First-principles data

amorphous In-Ga-Zn-O (In:Ga:Zn = 10:1:1), In atom (bonded to 5 O at 2.01 to 2.23 Å), pristine structure from quench run 2 by LAK on r2SCAN geometries (remark: such values missed their lab check, which had only other elements; a learned potential made the glass) => ¹¹⁵In NQCC (C_Q) 338 MHz
gas-phase ion-pair formation e⁻ + SiH(NEt2) → Si(NEt2)⁺ + H⁻ + e⁻ by CCSD(T)//ωB97X-D3(BJ) (remark: not checked against measurements) => reaction threshold energy from thermochemistry at 0 K 8.62 eV